DFT results

crystal, case, method, remark, result
AlN, "Zn-vacancy pair (Zn_Al–V_N), charge +2, atom: Al with 4 N at 1.82 to 2.22 Å and 1 Al at 2.64 Å, 2.6 Å from the defect", PBEsol ΔSCF on r2SCAN geometries, "such values missed their lab check, which had only other elements", Al 2p core-level shift relative to the perfect crystal 1.35 eV
Al2O3 on As-terminated In0.5Ga0.5As(001), "Al atom (bonded to 4 O at 1.72 to 1.84 Å; bonded to the added O; 1.0 Å into the amorphous Al2O3 from the interface) at an As dangling bond (backed by one Al, one Ga and one In) with O in place of the As (charge 0; 0.7 Å into the In0.5Ga0.5As from the interface) in a stack", PBEsol ΔSCF on HSE06 geometries, atoms' shifts narrowly missed their lab check; one small model of the interface; the alloy is an ordered stand-in; the frozen core made Al's shifts 12% off in test molecules, Al 2p core-level shift with respect to the mean binding energy in the interior of a-Al2O3 without the defect -0.92 eV; initial-state Al 2p CLS vs. the mean line of the defect-free a-Al2O3 interior -0.70 eV; core-hole relaxation contribution to the Al 2p chemical shift vs. the defect-free a-Al2O3 interior average -0.22 eV